Calculated properties

crystal; symmetry; system; functional; remark; result; measured
tetragonal NiLa₂N₂; I4/mmm; -; PBEsol; without LO-TO splitting; highest Γ-point phonon frequency 570 cm⁻¹; -
tetragonal Ru₃WMo₄; I4/mmm; constrained to the Ta₄WRu₃ lattice; HSE06; -; density of states within about 0.2 eV of the Fermi energy 0.936 states/eV per atom; -
rhombohedral K₄SeTe; R3̄m; -; PET-OMat-S (machine-learned potential); -; "lowest zone-center optical phonon frequency (negative if imaginary) 44.72 cm⁻¹; direction-averaged lattice contribution to the thermal conductivity at 300 K 1.228 W/(m·K); lattice thermal conductivity perpendicular to the c axis at 300 K 1.249 W/(m·K); lattice thermal conductivity κ_L along c at 300 K 1.185 W/(m·K); orientation-averaged phonon thermal conductivity at 300 K for isotopically pure material 1.235 W/(m·K)"; -
rhombohedral Ga₇P₂As₃Sb₂; R3m; -; GFN1-xTB (tight binding); -; mean atomic volume 24.9 Å^3/atom; -
trigonal Al₂B; P3̄m1; -; SCAN+rVV10; -; E_form -0.01 eV/atom; -
tetragonal Al₈Ag₂RhTi; P422; -; optB88-vdW; -; density of states within about 0.4 eV of the Fermi energy 0.472 states/eV per atom; -
rhombohedral B₇N₆As; R3m; -; r²SCAN; -; E_form -0.85 eV/atom; -
tetragonal PbIn₂F₄; I4/mmm; -; MS0; -; electron band mass 0.32 m_0; -
tetragonal Cu₂AgPS₄; I4̄2m; -; B1WC; -; calculated minimum direct band gap 2.520 eV; -
tetragonal Cu₆TiIr; P4/mmm; -; PBEsol; -; "density of states within about 0.2 eV of the Fermi energy 0.944 states/eV per atom; Voigt–Reuss–Hill shear modulus 46.02 GPa; Hill-averaged Young's modulus 127.3 GPa; C11 215.7 GPa; C12 151.1 GPa; C13 174.9 GPa"; -
trigonal MgLiNaSe₂; P3m1; -; vdW-DF2; -; E_form -1.43 eV/atom; -
CrPd3; Pm-3m; on the lattice of CrRh3; LDA; -; magnetic moment 0.59 Bohr magnetons per atom; -
orthorhombic W₇Cr₂V₃; Immm; -; LDA; -; density of states within about 0.4 eV of the Fermi energy 0.526 states/eV per atom; -
hexagonal Cu₂InYO₄; P6̄m2; 2/2 superlattice; PBEsol; -; "direction-averaged lattice contribution to the thermal conductivity at 300 K 7.967 W/(m·K); lattice thermal conductivity perpendicular to the c axis at 300 K 7.711 W/(m·K); lattice thermal conductivity κ_L along c at 300 K 8.479 W/(m·K); orientation-averaged phonon thermal conductivity at 300 K for isotopically pure material 8.021 W/(m·K)"; -
cubic CaSrGe; F4̄3m; -; PBEsol; -; lowest zone-center optical phonon frequency (negative if imaginary) 134.6 cm⁻¹; -
zirconium carbosulfide MAX phase; P6₃/mmc; (101̄0)-plane biaxial strain: -3%; HSE06; -; density of states within about 0.2 eV of the Fermi energy 0.147 states/eV per atom; -
CsRb2KH4; P4/mmm; -; r²SCAN; -; mean atomic volume 27.7 Å^3/atom; -
tetragonal RuZr₂Mg₃; P4/mmm; -; PBEsol; -; ρ_0 × λ (∥ c) 33.33 10⁻¹⁶ Ω m²; -
cubic hafnium monosilicide; Fm3̄m; -; PBEsol; -; E_form -0.60 eV/atom; HfSi (Pnma): formation enthalpy -34 kcal/mol (298 K, listed as formation energy)
tetragonal Al₄Ir₅Hf; P4/mmm; -; SevenNet-0 (machine-learned potential); -; "Voigt–Reuss–Hill shear modulus 28.98 GPa; Hill-averaged Young's modulus 83.33 GPa; C11 239.5 GPa; C12 217.6 GPa; C13 209.7 GPa; C33 263.3 GPa"; -
Li3AgBr2; I4/mmm; -; MS0; -; E_form -1.01 eV/atom; -
trigonal GePb₅C₂; P3m1; -; r²SCAN; -; calculated electronic band gap 0.00 eV; -
monoclinic PbGe₂Cl₆; C2/m; -; PBEsol; doubtful; harmonic mean of the directional hole effective masses 4.171 m_0; -
tetragonal AgKC₂; P4₂/mmc; -; HSE06; -; "crystallographic density D_x 2.702 g/cm3; ⟨d_NN⟩ 1.945 Å; lattice parameter a 5.254 Å; c-axis lattice parameter 7.614 Å; average Ag-site bond length (2 nearest neighbors) 2.010 Å"; -